Q: What does RPBE//r2SCAN+rVV10 give for the reaction Mo* + 4 CO(g) → Mo(CO)4(g) at the added Mo atom (originally bonded to 4 Mo) on Mo(110) with an adatom (1.75 nm² cell) (remark: not checked against measurements)?
A: The overall reaction energy per atom removed is -2.33 eV.

Q: What does PBE0-D3(BJ) give for gaseous BiMe2Cl?
A: The Bi-C distance (centre to ligand) is 2.239 Å, the Bi-Cl distance (centre to ligand) is 2.463 Å, the intrinsic atomic orbital charge on the central Bi is 0.89 e and the Bader charge on the central Bi is 1.15 e.

Task: estimate the ωB97M-V without VV10//ωB97X-D3(BJ) result for gaseous Ge(vinyl)4 (name: tetravinylgermane) (remark: not checked against measurements).
Answer: mean static electronic polarizability 19.2 Å³

Task: estimate the PBEsol result for a TiN(001)/a-HfO₂/TiN(001) stack (interface ID: 1) (remark: one small model of the interface; the same calculation in HSE06 failed its lab check).
Answer: electron barrier from the Fermi level to the oxide's CBM 0.93 eV

Q: What does r2SCAN-D4//ωB97X-D3(BJ) give for the gas-phase dissociative ionization e⁻ + Ni(CO)(CNMe) → Ni(CNMe) + CO⁺ + 2 e⁻ (CNMe: methyl isocyanide) (remark: not checked against measurements)?
A: The thermochemical threshold energy at 0 K is 16.29 eV.

Task: estimate the ωB97M-V//PBE0-D3(BJ) result for the gas-phase reaction LaCp3(NH2Me) → LaCp3 + MeNH2 (remark: not checked against measurements).
Answer: bond dissociation enthalpy at 298 K 86.5 kJ/mol, Gibbs energy of reaction at 298 K and 1 bar 42 kJ/mol, Gibbs energy of reaction at 500 K and 1 bar 10 kJ/mol and Gibbs energy of reaction at 700 K and 1 bar -20 kJ/mol

Q: What does r2SCAN-D4//ωB97X-D3(BJ) give for gaseous SbF3 (name: antimony trifluoride) (remark: not checked against measurements)?
A: The vertical ionization energy is 12.04 eV, the adiabatic ionization energy is 11.80 eV, the adiabatic electron affinity is 1.04 eV and the anion vertical detachment energy is 2.82 eV.

Task: estimate the r2SCAN result for an In atom (neighbours O at 2.05, 2.06, 2.07, 2.12 and 2.48 Å; nearest metal Ga at 3.09 Å; 2.77 Å from the defect) at interstitial H (charge 0; as H on metal; nearest metals Zn at 1.7 Å, In at 2.1 Å, Zn at 2.6 Å, In at 2.8 Å and In at 3.0 Å) in amorphous In-Ga-Zn oxide (In:Ga:Zn = 2:1:1) (remark: a learned potential made the glass; the structure isn't a minimum in HSE06; this form is never the stable one in HSE06).
Answer: net s spin on the atom (in its PAW sphere) -0.001 electrons, net p spin on the atom (in its PAW sphere) -0.002 electrons and net d spin on the atom (in its PAW sphere) -0.001 electrons

Q: What does PBEsol on HSE06 geometries give for the Ge(N) defect in wurtzite AlN (charge +1, spin 1, about Cs symmetry, nucleus: Ge with 4 Al at 2.28 to 2.42 Å, part of the defect and with the most spin)?
A: The quadrupole coupling eQVzz/h of ⁷³Ge is 129 MHz and the net spin on the atom (in its Voronoi cell) is 0.859 electrons.

Q: What does ωB97M-V//ωB97X-D3(BJ) give for the gas-phase dissociation c-C2H4O⁻ (rearranged) → C2H3O⁻ (SMILES [CH]1CO1) + H (parent molecule: ethylene oxide) (remark: not checked against measurements; the ion is at best metastable)?
A: The dissociation energy at 0 K is 3.14 eV.

Q: What does CCSD(T)//ωB97X-D3(BJ) give for the gas-phase ion-pair formation e⁻ + SiH3(NHMe) → SiH3⁻ + NHMe⁺ (rearranged) + e⁻ (remark: not checked against measurements)?
A: The thermochemical threshold energy at 0 K is 8.66 eV.

Task: estimate the a collision-limit estimate on PBE0-D3(BJ) result for the gas-phase reaction [LuBr3]2 → 2 LuBr3 (remark: not checked against measurements).
Answer: log10 of an upper bound on the high-pressure rate constant in s⁻¹ (200 °C) -4.3, log10 of an upper bound on the high-pressure rate constant in s⁻¹ (300 °C) -0.2 and log10 of an upper bound on the high-pressure rate constant in s⁻¹ (400 °C) 2.6